Calculated properties

According to HSE06-D3(BJ)//r2SCAN+rVV10, the reaction Al(acnac)* + F* + Hacnac(g) → Al(acnac)2* + HF(g) (acnac = 4-iminopent-2-en-2-olate) at a top Al atom (originally bonded to 5 F) on alpha-AlF3 (01-12), 5-fold coordinated site (1.92 nm² cell) (remark: not checked against measurements; a state may be metastable) has a reaction energy of the ligand's uptake of 0.52 eV.